First-principles data

crystal & space group & functional & formation energy per atom [eV per atom] \\
\hline
Pb$_2$LaS$_3$ & P$\bar{3}$m1 & DFT-PBEsol & -1.05 \\
LaLuV$_2$O$_8$ & I$\bar{4}$m2 & r²SCAN+D3(BJ)-ATM & -3.25 \\